First-principles data

Within PBEsol ΔSCF on r2SCAN+rVV10 geometries, a surface C atom (bonded to 3 H, and to O of the adsorbate; 1.9 Å below the adsorbate-free surface's top heavy atom) beside reacted RuO4 (turned into CH3O4Ru (with CH3 from the slab, on Si)) on amorphous SiO2 with 2.1 OSiMe3 and 2.1 OH per nm² (surface coverage 0.69 nm⁻²) (remark: its lab check passed, but had no case like this; one small patch, and a learned potential made the glass; the surface is metastable, as it has a lower form; other products may be lower) is found to have a C 1s core-electron binding energy (CEBE) from the adsorbate-free substrate's vacuum level on a scale anchored to one measured line of 290.52 eV. Within r2SCAN ΔSCF on r2SCAN+rVV10 geometries, a C atom (bonded to O and W, and to 3 Ru of the surface; one of 2 alike) of intact adsorbed W(CO)6 on bare Ru(0001) (coverage 0.99 per nm²) (remark: its lab check passed, but had no case like this; at best metastable, as a reacted form is lower) is found to have a BE(C 1s) relative to the Fermi edge with single-line experimental calibration of 285.05 eV. A C atom (bonded to 2 O and C) of intact adsorbed acetic acid on amorphous HfO2 with 6.7 OH per nm² (coverage 0.84 per nm²) was studied in r2SCAN ΔSCF on r2SCAN+rVV10 geometries (remark: its lab check passed, but had no case like this; one small patch, and a learned potential made the glass; less sure, as electrons probably drifted into a level that the hole pulls down), where its C 1s core-electron binding energy (CEBE) from the adsorbate-free substrate's vacuum level on a scale anchored to one measured line equals 293.88 eV.